Simulation summary

| formula | symmetry | method | net magnetic moment [μB per atom] |
|---|---|---|---|
| cubic RuTe<sub>2</sub> (ruthenium ditelluride) | Pa-3, cubic | DFT (r2SCAN) | 0.00 |